Computed values

Formula & Space group & System & Method & Remark & Weakest principal silicon-29 hyperfine coupling [MHz] & ²⁹Si A-tensor principal component of second-largest magnitude [MHz] & ²⁹Si HF tensor principal value A_ii (largest in magnitude) [MHz] \\
\hline
Si & - & substitutional zinc dopant neighboring a substitutional zinc dopant, charge -1, spin 1/2, about C2h symmetry, nucleus: Si with 4 Si at 2.33 to 2.36 Å, 2.33 Å from the atom with the most spin, mean of 4 alike & HSE06 hybrid DFT & probably depends on the cell's size; the isotropic part lacks core polarization & 1.76 & 3.77 & 4.38 \\
4H-SiC & P63mc & W on Si's site, 4H polytype, charge +1, spin 1/2, on the quasi-cubic site of Si, about Cs symmetry, nucleus: Si with 4 C at 1.87 to 1.91 Å, 3.06 Å from the atom with the most spin, mean of 2 alike & HSE06 hybrid DFT & the isotropic part lacks core polarization & -15.3 & -15.6 & -18.1 \\